First-principles data

rhombohedral CdZn2S2Se (space group R3m), (11-20) surface plane, 7.9 Å film
functional: DFT-LDA
E_vac − E_VBM: 6.11 eV

monoclinic Ca2Pt2In3Sn (space group Cm), Zn atom occupying an In lattice site (next to 5 Ca, 3 In, 3 Pt and 1 Sn), 16.7% Zn
functional: GGA-PBEsol
DOS within ~0.4 eV of E_F: 0.391 states/eV per atom

CdSbP (space group C2)
functional: r²SCAN
atomic volume: 26.9 Å³ per atom

magnesium metasilicate post-perovskite, Se atom occupying a Mg lattice site, 1 in 6
functional: HLE17
calculated largest energy gap near the Fermi level: 2.895 eV
calculated HOMO-LUMO energy gap ΔE_HL: 2.895 eV
experiment: undoped MgSiO3 (enstatite, Pbca): band gap = 8.8 eV (300 K, normal-incidence specular reflectance)

rhombohedral SrCa2In4O9 (space group R32)
functional: SevenNet-0+D3(BJ) (machine-learned potential)
remark: doubtful: the cell and its end members may not have kept one structure
excess enthalpy over a mechanical mixture of R32 Sr3In4O9 and R32 Ca3In4O9: 0.191 meV atom⁻¹

A15 Mo3Sn (space group Pm-3n), Al substituting for Mo, 1 in 24
functional: GGA-PBEsol
substitution energy: 0.47 eV

orthorhombic HfZr2Rh2NiAl3 (space group Amm2)
functional: GGA-PBEsol
DOS within ~0.2 eV of E_F: 0.528 states/eV per atom

Sr2OsH6 (space group Fm-3m), (110) surface, 8.0 Å film
functional: GGA-PBEsol
surface formation energy: 0.78 J/m2

tetragonal MgZn2Se3 (space group I-4m2), neutral missing Se atom (next to 4 Zn), 30-atom cell, from the pure elements
functional: r²SCAN
E_f: 4.01 eV

tetragonal MgZr2Mo (space group P4/mmm), neutral missing Mg atom, 32-atom cell
functional: r²SCAN
DOS within ~0.4 eV of E_F: 0.887 states/eV per atom

gray antimony (Sb), Co at a substitutional site, 1 in 32
functional: r²SCAN
DOS within ~0.4 eV of E_F: 0.309 states/eV per atom

cubic SrRhAs (space group P213)
functional: HISS
DOS within ~0.4 eV of E_F: 0.220 states/eV per atom

rhombohedral TaMo6 (space group R-3)
functional: OFR2
DOS within ~0.2 eV of E_F: 0.515 states/eV per atom

monoclinic Cr2Ga2Se3S3 (space group Cm)
functional: HSE
maximum site-projected spin moment: 3.113 Bohr magnetons

tetragonal CoIn2 (space group I4/mcm), (1 0 1) surface plane, 10.5 Å film
functional: r²SCAN
remark: doubtful
DOS within ~0.2 eV of E_F: 0.608 states/eV per atom

NbWGe4 (space group C2/m), (110) surface, 9.3 Å film
functional: GGA-PBEsol
average nearest-neighbor distance ⟨d_NN⟩: 2.642 Å
slab thickness d between the centres of the outermost atoms: 8.128 Å
min. internuclear distance: 2.620 Å